[r²SCAN with hybrid band edges] BTaO4 on a GaN substrate (remark: a learned potential made the glass; this method failed a lab check: barrier for electrons): conduction band offset (BTaO4 relative to GaN) = 1.71 eV
[r²SCAN+rVV10 with HSE06 band edges] BaSrTi2O6(100) (I4mm) [perovskite (110)]/ZnF2(100) (P4_2/mnm) heterointerface: ΔEv (BaSrTi2O6 relative to ZnF2) = 2.60 eV, ΔEc (BaSrTi2O6 relative to ZnF2) = -0.250 eV
[HSE06 with r²SCAN's spin-orbit shift] 2D heterostructure Sb2Te2Se/antimonene: calculated band gap Eg of antimonene = 1.47 eV, calculated band gap Eg of Sb2Te2Se = 0.762 eV
[r²SCAN+rVV10 with HSE06 band edges] BeSiN2(100) (Pna2_1)/SnSe(100) (Pnma) heterointerface: ΔEv (BeSiN2 relative to SnSe) = -1.87 eV, ΔEc (BeSiN2 relative to SnSe) = 3.65 eV
[r²SCAN+rVV10] Fe(111) (Im-3m)/GaAs(111)B (F-43m) junction, fit 3: shortest nearest-neighbour distance across the interface = 2.36 Å, interface dipole (ID) = -1.41 eV
[r²SCAN+rVV10 with HSE06 band edges] V(110) on a rhombohedral trifluoride-type AlF3(11−20) substrate: n-SBH = 3.30 eV
[r²SCAN with HSE06 band edges] CoSi2/InGaAs2(110) (remark: this method failed a lab check: a barrier's change between two contacts on one III–V crystal; this method failed a lab check: a barrier's change between two nitrides or other such compounds on Si or Ge): n-SBH = -0.0762 eV, p-SBH = 0.595 eV
[HSE06] BaCuSi2BS7 (P31): calculated VBM–CBM gap = 2.05 eV
[r²SCAN+rVV10 with HSE06 band edges] Ni(001) on a monoclinic tungsten trioxide-type WO3(−101) substrate: n-SBH = 0.0564 eV
[HSE06 + spin-orbit coupling] Zn0.625Mg0.375Se0.75Te0.25/Mg0.8125Zn0.1875Se heterostructure, (001) orientation, at the in-plane lattice constant of InP: ΔEc (Mg0.8125Zn0.1875Se relative to Zn0.625Mg0.375Se0.75Te0.25) = 0.201 eV, ΔEv (Zn0.625Mg0.375Se0.75Te0.25 relative to Mg0.8125Zn0.1875Se) = 0.816 eV, calculated band gap Eg of Zn0.625Mg0.375Se0.75Te0.25 = 2.20 eV, calculated band gap Eg of Mg0.8125Zn0.1875Se = 3.22 eV
[r²SCAN+rVV10] Ru(0001) (P6_3/mmc)/GdGaO3(110) (Pnma) junction: shortest nearest-neighbour distance across the interface = 2.09 Å, interface dipole (ID) = 0.244 eV
[r²SCAN+rVV10] molybdenum nickel phosphide (Mo2Ni3P) (P6_3/mmc, hexagonal), partner: Zn(0001): interfacial adhesion work W_adh with Zn(0001) at the r²SCAN+rVV10 level = 3.33 J/m^2
[r²SCAN+rVV10] IrO2(100) (P4_2/mnm)/CsPbCl3(110) (Pm-3m) junction (remark: this method failed a lab check: work of separation): ideal work of separation = 1.25 J/m^2
[r²SCAN+rVV10 with HSE06 band edges] PtCoO2(11-20) (R-3m) on top of WSe2(0001) (P6_3/mmc), fit 2 (remark: this method failed a lab check: a barrier's change between two metals on one substrate): n-SBH = 0.744 eV, p-SBH = 0.672 eV
[r²SCAN+rVV10] CaF2(110) (Fm-3m)/SnO2(110) (P4_2/mnm) junction, fit 2: ideal work of separation = 1.06 J/m^2, shortest nearest-neighbour distance across the interface = 2.02 Å, interface dipole (ID) = -2.14 eV
[r²SCAN+rVV10] W(110) on LiTaO3(11−20) (lithium niobate structure): interfacial separation = 1.43 Å